Computed values

Compound & Space group & Method & V/N [Å³ per atom] \\
\hline
HgGe$_{2}$ZnTe$_{4}$ & C2/m & PET-OMat-S (machine-learned potential) & 27.1 \\